First-principles data

Task: estimate the DD-RSH-CAM result for a Se_F center in rhombohedral AlF3 (remark: an unsure finite-size correction; the carriers may be the host's own; a charge may not be stable; the host's gap may be too wide; this method missed its lab check).
Answer: transition level (4+/5+) above E_v 3.79 eV and transition level (4+/5+) below E_c 11.73 eV

Task: estimate the DD-r2SCAN result for Cr on Ti's site in rutile TiO2 [P42/mnm] (net spin 2 μB at charge 0 and 3 μB at charge -1) (remark: depends on the cell's size; such values missed their lab check).
Answer: Franck–Condon shift d_FC in charge state 0, from the geometry of charge state -1 0.86 eV, Huang–Rhys factor in charge state 0, starting from the geometry of charge state -1 26, effective phonon energy ħΩ in charge state 0, along the 0/-1 configuration coordinate 26 meV, Franck–Condon shift d_FC in charge state -1, from the geometry of charge state 0 1.09 eV, Huang–Rhys factor in charge state -1, starting from the geometry of charge state 0 33 and effective phonon energy ħΩ in charge state -1, along the 0/-1 configuration coordinate 27 meV

Task: estimate the optB88-vdW//rev-vdW-DF2 result for adsorbed MoO2Br2 on Si-terminated Mo3Si(110) carrying 7.4 pre-adsorbed Cl per nm² (in-plane cell area 1.35 nm²) (remark: the same calculation in rev-vdW-DF2 missed its lab check on clean surfaces; the layer rearranges into a higher form than its reference, and a lower one may exist; it may split as it lands; it binds differently on the clean surface).
Answer: weakening of adsorption relative to the clean surface (positive if weaker) 1.88 eV

Task: estimate the ωB97X-D3(BJ) result for the reactant complex of the gas-phase abstraction Pt(MeCp)(CH3)3 + Br → Pt(MeCp)(CH2)(CH3)2 + HBr (spin doublet).
Answer: length of the C–H bond that is cleaved in the reaction 1.10 angstrom, bond order (Mayer) of the C–H bond broken on going from reactants to products 0.95, Br–H distance (bond formed in the reaction) 2.99 angstrom and Mayer bond order of the new Br–H bond made by the reaction 0.00

Q: What does r2SCAN-D4//rev-vdW-DF2 give for the sublimation 1/2 Ga2(C2H6NO)2(Et)4(s) → GaC6H16NO(g) (C2H6NO has SMILES NCC[O-]) (molecular crystal, SG P21/c, 2 f.u./primitive cell, hypothetical packing modeled on the Al analog) (remark: the same calculation in rev-vdW-DF2 missed its lab check on differences between like compounds; the molecule's bonding changes as it leaves the crystal)?
A: The ΔE_sub (static, no vibrations) is 116.8 kJ/mol and the ΔH_subl at T = 298 K is 112.6 kJ/mol.

Q: What does r2SCAN+rVV10 give for a free-standing (001) film of 6 cation layers cut from monoclinic (P21/c) ZrO2 (2×1 cell, bare, doped with 1 Ca for Zr and 1 O vacancy per 54 Å² cell, dopants in the second cation layer) (remark: this method missed its lab check; includes a move of the O vacancy to the surface; the doped film is only metastable with the dopants in the middle)?
A: The ΔE_seg(Ca) relative to the middle of the film, < 0 if favorable is -0.685 eV per Ca.

Task: estimate the r2SCAN+rVV10 result for bare SrO-terminated tetragonal SrTiO3(001) after adsorption of 5.0 HBr per nm² (surface area of 1.21 nm² per cell) (remark: a rebuilt layer, which a real surface needn't reach).
Answer: mean Bader charge before modification of surface Sr bonded to 1 Br of the added atoms 1.61 e, mean QTAIM (Bader) atomic charge of surface Sr in the modified surface, 1 added Br attached 1.60 e, initial mean bond distance to back-bonded O neighbours, intact bonds, for surface Sr that takes up 1 added Br 2.674 angstrom and post-modification average Sr–O back-bond distance (unbroken bonds) at surface Sr sites with 1 added Br 2.677 angstrom

Task: estimate the HSE06 result for the (Li_i–N_O) defect complex in quartz (SiO2) [P3_221] (spin-polarized, total moment 1 μB at charge state -1 and 0 μB at charge state -2, not the lowest-energy structure but a metastable one at charge state -1) (remark: one charge is never the lowest (negative U); the pair isn't bound at some charges; such energies were too low in their lab check).
Answer: vertical photoionization energy for electron emission from charge state -2 3.27 eV and E_em for hole capture at q = -2 (vertical, if radiative) 4.55 eV

Q: What does PBEsol ΔSCF on r2SCAN+rVV10 geometries give for a Hf atom (in C4H12HfN2; bonded to 2 N, and to 3 O of the surface) of the adsorbed product of the step O-H* + O-Hf(NMe2)3* → (O)2Hf(NMe2)2* + HNMe2 (earlier: Hf(NMe2)4 binds at O-H and loses NMe2 as HNMe2) on amorphous Ta2O5 with 4.7 OH groups/nm² (coverage 0.79 × 10¹⁴ cm⁻²) (remark: not checked against measurements; one small patch, and a learned potential made the glass; the surface is metastable, as it has a lower form; the product may have lower forms; less sure for a transition metal in a compound)?
A: The Hf 4f7/2 CLS (reference: Hf bonded to 4 N in gas-phase TDMAHf) is 0.26 eV.

Q: What does r2SCAN molecular dynamics give for one impact of a neutral 25 eV Ar atom on W(110) with 14.2 nm⁻² of O added to the clean surface (normal impact, aimed 0.1 Å from the top W atom, perpendicular distances of the path 1.59 Å to O 1.2 Å above the top and 1.61 Å to O 1.2 Å above the top, slab temperature 0 K, depth zero at the host's highest atom, positive into the slab, negative above) (remark: one trajectory, not a mean)?
A: The nearest-neighbor distance of the projectile at t = 1.2 fs is 3.46 angstrom, the nearest-neighbor distance of the projectile at t = 7.1 fs is 2.90 angstrom, the nearest-neighbor distance of the projectile at t = 13 fs is 2.39 angstrom, the nearest-neighbor distance of the projectile at t = 19.1 fs is 2.03 angstrom, the nearest-neighbor distance of the projectile at t = 27.2 fs is 1.74 angstrom and the nearest-neighbor distance of the projectile at t = 30.4 fs is 1.66 angstrom.

Task: estimate the HSE06 at r2SCAN's lattice result for the (S_C–Mg_Si) defect complex in 4H-SiC [P6_3mc] (4H polytype, charge 0, C3v symmetry, local vibrational mode: the 2nd highest of 3, mostly of atoms other than the defect's Mg, 2-fold degenerate, in a phonon gap) (remark: its lab check passed, but had no case like this).
Answer: harmonic vibrational wavenumber 718 cm-1

Task: estimate the r2SCAN+rVV10 result for perovskite-type CaTiO3 with 2 Gd and 1 vacancy, both on the Ca sublattice, per 8 formula units (lowest in energy of the configurations tested, no applied stress, space group Pm, referred to pseudocubic axes a ≤ b ≤ c) (remark: this method missed its lab check; the perovskite cell's tilts and polarity may come from its cation order; the cell is polar, so this may be a frozen ferroelectric's response).
Answer: soft-mode frequency (E ∥ a) 130 cm-1, frequency of the b-polarised soft phonon 108 cm-1, soft-mode frequency (E ∥ c) 223 cm-1, relative contribution of the soft mode to the lattice dielectric constant along a 0.15, soft-mode fraction of the ionic dielectric constant along b 0.17 and soft-mode share of the c-axis lattice permittivity 0.30

Q: What does HSE06 give for the (Mg_Ga–Be_Ga) defect complex in wurtzite GaN [P6_3mc] (spin state with total moment 1 μB for defect charge +1 and 0 μB for defect charge 0) (remark: one charge is never the lowest (negative U); the spin is unsure; such energies were too low in their lab check)?
A: The vertical transition energy for radiative electron capture, initial charge state +1 is 1.61 eV and the vertical hole photoionization energy of the defect in charge state +1 is 1.60 eV.

Q: What does rev-vdW-DF2 give for a lone In ad-atom directly on NiAl(110), with no layer in between (remark: the same calculation in r2SCAN+rVV10 missed its lab check on barriers)?
A: The hopping diffusion barrier E_hop along the lowest-barrier direction is 0.015 eV and the second-lowest directional hopping barrier for surface diffusion is 0.312 eV.

Q: What does r2SCAN+rVV10 give for the etch step (*N)SiF3 + SF4(g) → *N(SF3) + SiF4(g) (SF4 breaking the last Si-N back bond; once the site has reacted with 2 HF; the site also has a dative bond) on NH2/NH-terminated β-Si3N4(0001) (6.0 NH2/nm², 6.0 NH/nm²) (simulation cell of 1.50 nm²) (remark: not checked against measurements; the reference surface relaxed to a lower form)?
A: The E_ads = E(surface + reactant) − E(surface) − E(reactant) is -0.61 eV and the reaction energy E_rxn (separated reactants to separated products, best of the sites sampled) is -0.84 eV.

Task: estimate the PBE0-D3(BJ)//ωB97X-D3(BJ) result for the precursor complex in the gas-phase ligand metathesis of InH(CH3)2 with AlH3 giving InH2(CH3) and AlH2(CH3) (S = 0) (remark: not checked against measurements).
Answer: 298 K enthalpy referenced to the isolated reactants -129.0 kJ/mol

Task: estimate the PBEsol on HSE06 geometries result for the (Va_N–Ga_Al) defect complex in wurtzite AlN (charge +2, spin 1/2, about Cs symmetry, nucleus: Al with 4 N at 1.87 to 1.92 Å, 6.35 Å from the atom with the most spin, mean of 2 alike) (remark: the sign means little, as η is near 1).
Answer: ²⁷Al C_Q 3.20 MHz

Task: estimate the r2SCAN+rVV10 result for a parallel bilayer of MoSi2N4 sliding from AbBcBbA BcCaCcB to AbBcBbA CaAbAaC stacking (at -2% biaxial strain, sites lettered from the bottom, anions in capitals) (remark: not checked against measurements).
Answer: ideal interlayer shear strength 473 MPa, monolayer (1L) 2D stiffness C11 648.3 N/m and monolayer (1L) 2D stiffness C12 205.3 N/m

Q: What does PBEsol on HSE06 geometries give for a Be_Si center in diamond cubic Si [Fd-3m] (charge -1, spin 1/2, about Cs symmetry, nucleus: Si with 4 Si at 2.36 to 2.37 Å, 5.8 Å from the atom with the most spin) (remark: probably depends on the cell's size)?
A: The net spin within the atom's Voronoi cell is 0.022 electrons.

Task: estimate the binary-encounter-Bethe (BEB) theory on G0W0 levels//ωB97X-D3(BJ) result for gaseous ScCl3(PH3) (name: trichloro(phosphine)scandium) (remark: not checked against measurements).
Answer: total electron ionization cross section at 100 eV 17.8 Å², total electron ionization cross section at 200 eV 13.6 Å², total electron ionization cross section at 500 eV 7.75 Å² and total electron ionization cross section at 1000 eV 4.64 Å²

Task: estimate the G0W0@ωB97X-D3(BJ)//ωB97X-D3(BJ) result for gaseous Cr(CO)4 (name: tetracarbonylchromium) (remark: not checked against measurements).
Answer: ionisation energy of occupied level 13, counted from the highest, degenerate levels grouped 34.7 eV

Task: estimate the r2SCAN molecular dynamics result for one impact of a neutral 35 eV Ar atom on bare (0001) face of Ru (normal incidence, aimed 0.1 Å from the topmost Ru atom, impact parameters 0.10 Å to top-layer Ru and 1.48 Å to Ru lying 2.0 Å below the top, slab temperature 0 K, depth measured from the topmost host atom (negative above it)) (remark: one trajectory, not a mean).
Answer: slab kinetic energy at 34.6 fs 20.66 eV, slab kinetic energy at 44.6 fs 12.67 eV, slab kinetic energy at 54.3 fs 15.74 eV, slab kinetic energy at 63.9 fs 15.03 eV, slab kinetic energy at 104.9 fs 6.38 eV and slab kinetic energy at 649.8 fs 3.92 eV

Task: estimate the RPBE on rescaled r2SCAN geometries result for B trapped at a vacancy of Co in CoSi2 [Fm-3m] (B coordinated by 8 Si, vacancy formation energy included, B from B2H6 releasing H2, removed Co referenced to elemental Co) (remark: not checked against measurements).
Answer: solution energy without ZPE correction 1.68 eV and solution energy E_sol with r²SCAN ZPE 1.32 eV

Task: estimate the rev-vdW-DF2//r2SCAN+rVV10 result for the reaction AlMe3 → AlMe2* + Me* (dissociative adsorption) on bare Cu2O(111) (in-plane supercell area of 1.24 nm²) (remark: not checked against measurements; includes a rearrangement of the surface; the reference surface relaxed to a lower form).
Answer: E(pre-reaction complex) − E(surface) − E(gas-phase reactant) -2.12 eV

Q: What does PBEsol at r2SCAN's lattice give for the (H_i–Si_Al) defect complex in rhombohedral perovskite LaAlO3 (charge 0, C1 symmetry, local vibrational mode: the highest of 3) (remark: may depend on the cell's size and k-points)?
A: The harmonic vibrational wavenumber is 1554 cm-1.

Task: estimate the HSE06 ΔSCF on r2SCAN+rVV10 geometries result for an F atom (bonded to 2 Zn of the surface) of reacted HF (split into F (on Zn) and H (on O)) on bare wurtzite ZnO(10-10) surface (coverage 0.75 × 10¹⁴ cm⁻²) (remark: its lab check passed, but had no case like this; other products may be lower).
Answer: F 1s BE (vs. E_vac of the adsorbate-free surface, one-point calibration to experiment) 688.77 eV

Q: What does HSE06 give for the (H_i–Nb_Hf) defect complex in baddeleyite-type HfO2 (spin-polarized, total moment 0 μB at charge state +2 and 1 μB at charge state +1, not the lowest-energy structure but a metastable one at charge state +1) (remark: the pair isn't bound at some charges; the host also self-traps holes; such energies were too low in their lab check)?
A: The E_em for hole capture at q = +1 (vertical, if radiative) is 2.66 eV and the vertical hole photoionization energy of the defect in charge state +2 is 4.50 eV.

Task: estimate the rev-vdW-DF2 result for the reaction Sc(cyclo[C(CH2)CHCHCHCH])* → Sc* + cyclo[C(CH2)CHCHCHCH]* on Sc/Si-terminated ScSi(010) (axes c < a < b).
Answer: Sc-C bond length in the transition state (breaking bond) 3.35 angstrom, magnitude of the imaginary vibrational wavenumber at the saddle point, slab kept rigid 29 cm-1, transition-state net Bader charge of the adsorbate -0.91 e and change in forward activation energy on including zero-point energy -0.05 eV

Task: estimate the optB86b-vdW on r2SCAN geometries result for an Ag_Al center in Ni2Al3 [P-3m1] (lowest-energy inequivalent site, rich limits bounded by the elemental phases or spontaneous vacancy formation, competing compounds not considered) (remark: not checked against measurements).
Answer: heat of solution of bulk silver at the Ni-rich limit 0.59 eV and heat of solution of bulk silver at the Al-rich limit 1.62 eV

Task: estimate the r²SCAN result for diffusion of the pair of substitutional Al and a vacancy on Si sites along the (114)[1-10] symmetric tilt grain boundary in C11b WSi2 (remark: not checked against measurements).
Answer: diffusion barrier along [1-10] 1.80 eV, diffusion barrier along [22-1] 3.13 eV, migration barrier along the easiest direction, referenced to bulk 1.14 eV and migration barrier in the easiest direction minus the bulk's, plus the segregation energy -0.86 eV

Q: What does rev-vdW-DF2 give for the reaction N2O* → N2* + O* on Mo(110) precovered with 10.7 CO per nm² (1.12 nm² cell) (remark: not checked against measurements; an adsorbed state may be short-lived; the layer rearranges into a higher form than its reference, and a lower one may exist)?
A: The Δ_rE for separately adsorbed species is -2.59 eV.

Task: estimate the rev-vdW-DF2//r2SCAN+rVV10 result for the reaction O-H* + O-Al(acac)2* → (O)2Al(acac)* + Hacac (later ligand exchange; following O-H* + Al(acac)3 → O-Al(acac)2* + Hacac; the grafted Al is bonded to one O and two OH of the surface) on α-Al2O3(0001) hydroxylated to 15.3 bridging OH/nm² (in-plane supercell area of 1.37 nm²) (remark: r2SCAN+rVV10 missed its lab check on barriers; the path ends above the lowest product, and the step's own rise may be far lower).
Answer: overall ΔE‡ including the desorption step (greatest rise from any state to any that follows it) 1.67 eV